Computed values

Calculations on the (010) surface of TaWMo (space group Fmm2) (9.1 Å film) with PBEsol yield an average nearest-neighbour interatomic distance of 2.706 Å, a vertical distance between the film's topmost and bottommost nuclei of 6.897 Å and a shortest nearest-neighbor distance of 2.676 Å.
With PBEsol, we obtain for the (001) surface of alpha-cristobalite SiO2 (space group P41212) (8.8 Å film) an average nearest-neighbour interatomic distance of 1.592 Å, a vertical distance between the film's topmost and bottommost nuclei of 7.909 Å and a shortest nearest-neighbor distance of 1.524 Å.
Calculations on the (111) surface of In (space group Im-3m) (4.3 Å film) with PBEsol yield an average nearest-neighbour interatomic distance of 3.227 Å, a vertical distance between the film's topmost and bottommost nuclei of 3.419 Å and a shortest nearest-neighbor distance of 3.158 Å.
Calculations on a thin (110)-oriented layer of wolfram (~9 Å thick, outermost W replaced by In) with PBEsol yield an average nearest-neighbour interatomic distance of 2.708 Å, an out-of-plane distance between the outermost atoms of 7.322 Å and a first-neighbor distance from a substitutional site to the film's host atoms of 3.018 Å.